Relaxed structures from a DFT study of the aqueous cleavage of the Si-N bond of Si(NH2)3-NH2 (a cluster model of silicon nitride) by OH⁻; 4 further explicit waters

They can include metastable forms and fragments. Learned potentials proposed many of the starting structures.

The reactants' complex (17 H, 4 N, 5 O and 1 Si atoms, charge -1, singlet), relaxed in B3LYP-D4 in a continuum of water:
27
pbc="F F F"
N 2.944 -1.55 0.105
Si 1.985 -0.241 -0.454
N 3.048 0.704 -1.414
N 0.608 -0.469 -1.482
N 1.259 0.367 1.002
O -0.869 2.029 -1.54
O -2.85 1.261 0.048
O -2.625 -1.297 -0.142
O -0.734 -1.468 1.881
O -2.221 0.95 2.606
H 2.582 -2.183 0.814
H 3.558 -2.044 -0.538
H 2.685 1.47 -1.976
H -2.444 -1.522 -1.066
H 0.782 -0.781 -2.437
H -0.178 -0.993 -1.097
H 0.638 1.171 0.904
H 1.883 0.531 1.793
H 3.987 0.913 -1.082
H -1.649 1.777 -0.955
H -3.741 1.575 -0.161
H -2.751 -0.275 -0.123
H -1.351 -1.492 1.111
H 0.002 -0.872 1.588
H -0.328 1.205 -1.579
H -2.503 1.118 1.653
H -1.717 0.115 2.541

The products' complex (17 H, 4 N, 5 O and 1 Si atoms, charge -1, singlet), relaxed in B3LYP-D4 in a continuum of water:
27
pbc="F F F"
N -2.479 -0.82 -1.267
Si -1.57 0.284 -0.294
N -2.642 1.63 -0.086
N -1.22 -0.702 1.12
N 2.453 -0.987 2.039
O -0.016 3.081 -2.187
O 0.457 -2.742 0.11
O 1.638 1.529 1.065
O -0.162 0.844 -0.834
O 1.567 -0.898 -1.728
H -2.107 -1.754 -1.428
H -2.924 -0.474 -2.115
H -3.559 1.476 0.328
H -2.252 2.507 0.255
H -0.608 -0.268 1.812
H -2.03 -1.083 1.61
H 2.245 -1.144 3.028
H 1.925 -1.687 1.51
H -0.074 2.216 -1.667
H 0.925 -2.21 -0.571
H -0.172 -2.081 0.51
H 1.944 0.652 1.422
H 0.963 1.291 0.373
H 0.912 3.347 -2.122
H 3.444 -1.204 1.913
H 0.91 -0.204 -1.388
H 2.432 -0.599 -1.409

An intermediate (17 H, 4 N, 5 O and 1 Si atoms, charge -1, singlet), relaxed in B3LYP-D4 in a continuum of water:
27
pbc="F F F"
N 2.868 -0.509 -0.029
Si 1.152 -0.143 0.058
N 0.123 -1.065 1.194
N 0.413 1.188 -0.873
N 0.699 -1.354 -1.306
O 1.477 1.106 1.364
O -2.159 1.783 -0.04
O -0.697 2.398 2.314
O -2.585 -0.909 0.598
O -1.859 -1.471 -2.032
H 3.254 -1.055 -0.793
H 3.566 0.112 0.373
H 0.286 -0.886 2.184
H 0.124 -2.075 1.055
H -1.237 1.567 -0.385
H 0.837 2.101 -0.716
H 1.217 -1.161 -2.166
H 0.946 -2.318 -1.066
H 1.947 0.724 2.117
H -2.492 0.896 0.224
H 0.345 1.035 -1.878
H -1.327 2.268 1.573
H 0.117 1.92 1.995
H -2.501 -1.162 -0.351
H -1.623 -0.917 0.891
H -2.034 -0.673 -2.552
H -0.857 -1.399 -1.755

An intermediate (17 H, 4 N, 5 O and 1 Si atoms, charge -1, singlet), relaxed in B3LYP-D4 in a continuum of water:
27
pbc="F F F"
N 2.308 -0.301 0.395
Si 0.842 0.481 0.988
N 0.224 0.142 2.574
N -0.159 1.335 -0.196
N -0.154 -1.206 0.366
O 1.63 1.974 1.458
O -2.791 1.228 0.534
O -0.5 -1.07 -2.442
O 2.034 -0.274 -2.468
O -3.003 -0.498 -1.773
H 3.186 0.127 0.685
H 2.396 -1.313 0.481
H 0.285 0.828 3.32
H -0.408 -0.617 2.808
H -1.804 1.317 0.334
H 0.144 2.29 -0.383
H -0.212 -1.277 -0.678
H 0.262 -2.072 0.717
H 2.229 1.877 2.211
H -2.83 0.736 1.368
H -0.29 0.864 -1.092
H -2.044 -0.703 -2.019
H -0.553 -1.914 -2.914
H 2.209 -0.231 -1.495
H 1.074 -0.579 -2.509
H -2.953 0.056 -0.968
H -1.122 -1.2 0.698
